harmonic transition-state theory on optB88-vdW//rev-vdW-DF2 run on reaction cyclo[CCHCHCHCH]* → CHCHCHCHC* on Al/Cu-terminated θ-CuAl2(101) (remark: the same calculation in rev-vdW-DF2 missed its lab check on barriers) finished: log₁₀ of the forward rate constant k_f (s⁻¹) at 200 °C = -4.3, log₁₀ of the forward rate constant k_f (s⁻¹) at 300 °C = -1.3, log₁₀ of the forward rate constant k_f (s⁻¹) at 400 °C = 0.9, log10(k_rev/s⁻¹) at 300 °C = 3.7
DFT-r2SCAN run on 4H-silicon carbide, technetium-for-silicon substitution (TcSi), 4H structure, charge state -1, at the silicon site coordinated by 4 carbon atoms at 1.89 to 1.90 Å (remark: such values missed their lab check) finished: initial-state C 1s core-level binding-energy shift relative to the perfect crystal (single atom 2.0 Å from the defect center, lower value of the 2 inequivalent sites at that distance) = -0.76 eV, initial-state C 1s core-level binding energy shift relative to the pristine crystal, averaged over 3 atoms at 2.0 Å from the defect center (higher value of 2 inequivalent site types at that distance) = -0.58 eV